DFT results

ZrHf2TiO8 in P-1 was studied in optB88-vdW, where its energy of mixing from ZrTi3O8 and ZrHf3O8 in the C2/m structure equals 12.36 meV/atom.